Calculated properties

[PBE+D3(BJ)] Au3In2Ga4 (space group P-3m1), (10-10) slab, 7.7 Å film (remark: doubtful: it includes the strain energy of another functional's geometry): surface energy = 1.03 J/m2
[DFT-LDA] rock-salt TiN: density of states within about 0.4 eV of the Fermi level = 0.418 states/eV per atom
[SevenNet-l3i5 (machine-learned potential)] Sc2InAl2N5 (space group Cm), neutral In antisite on the Al site (6-fold site), 30-atom cell, from the pure elements: formation energy = 3.19 eV
[HSE06@PBE] InGaN2 (space group Cm), (0 1 0) slab, 10.1 Å film: electron affinity = 4.42 eV
[rev-vdW-DF2] naquite (FeSi), (0 0 1) slab, 4.4 Å film (remark: doubtful): work function = 4.88 eV
[GGA-PBE] NaLiMn2S4 (space group Pmm2), As on the S site (site 1 of 4), 6.25% As (remark: not the ground state): lattice constant a = 3.500 Å, lattice constant b = 5.255 Å, lattice constant c = 7.723 Å, mean distance from the doped site to its 2 nearest neighbours = 2.446 Å, change in volume per atom = 0.766 %
[rev-vdW-DF2] MoSeTe (space group P-3m1), neutral Te vacancy defect, 24-atom cell (remark: doubtful): net spin moment of the cell = 0.120 μB, largest spin moment on one atom = 0.038 μB
[GGA-PBE] BaAlGe (space group P-6m2), under +2.25% of biaxial strain in the (0001) plane (on the ordered crystal's own axes): density of states within about 0.4 eV of the Fermi level = 0.551 states/eV per atom
[GGA-PBEsol] ZrTa2C3 (space group Immm): theoretical band gap = 0.00 eV
[r2SCAN+D3(BJ)] ScSbSeTe2 (space group R3m), nanosheet, 1 layer: mean distance to the nearest neighbour = 2.852 Å, height between the outermost atoms = 6.959 Å, lattice constant a = 4.120 Å
[r²SCAN] CoNi2Si6 (space group I4/mmm), (100) surface, 5.7 Å film: density of states within about 0.2 eV of the Fermi level = 0.516 states/eV per atom
[r²SCAN] Cd2Mg3ZnO6 (space group P1): theoretical band gap = 1.82 eV
[GGA-PBEsol] SnGeSSe (space group Pmc21), (110) surface, 8.8 Å film: mean distance to the nearest neighbour = 2.486 Å, distance between the film's outermost nuclei = 7.209 Å, shortest distance between two atoms = 2.297 Å
[PET-OMAD-S+D3(BJ) (machine-learned potential)] Bi2S3 (space group R-3m), nanosheet, 3 layers: cleavage energy = 0.57 J/m2
[GGA-PBE] Ti3GeAs4O2 (space group P1): formation energy = -0.92 eV/atom
[r²SCAN] VN (space group P63/mmc), S on the N site, 5.56% S: lattice constant a = 2.779 Å, lattice constant c = 5.312 Å, mean distance from the doped site to its 6 nearest neighbours = 2.239 Å, change in volume per atom = 3.020 %
[SevenNet-l3i5 (machine-learned potential)] CoZnTe2 (space group P-3m1) (remark: without LO-TO splitting): highest zone-center phonon = 141 cm-1
[DFT-LDA] beta-PbO (space group Pbcm), Ag substituting for Pb, 1 in 16: net spin moment of the cell = 1 μB, largest spin moment on one atom = 0.294 μB
[GGA-PBE] hcp Fe (space group P63/mmc), (0001) surface, 5.8 Å film (remark: doubtful): surface energy = 2.83 J/m2 [experiment: Fe (phase not stated): mean surface energy 2.1 J/m² (generally measured just below melting point)]
[PBE0@PBE] NaBiTe2 (space group R3m), (11-20) surface, 10.5 Å film: ionization potential = 5.71 eV
[rSCAN] PbSi3C3Sn (space group Pm) (remark: doubtful: it includes the strain energy of another functional's geometry): formation energy = 0.43 eV/atom
[optB88-vdW] Sn2Pt2S7Se (space group Cm): electron effective mass = 0.52 m_e
[GGA-PBEsol] beta-Sn, (0 0 1) slab, 11.3 Å film: work function = 4.10 eV [experiment: Sn (I41/amd): work function 4.4 eV (W0 in W = W0 + alpha T, extrapolated to 0 K, thermionic emission)]
[PBE+D3] Na2LiGaAs2 (space group Cmce), (1 1 0) slab, 13.9 Å film: electron affinity = 3.17 eV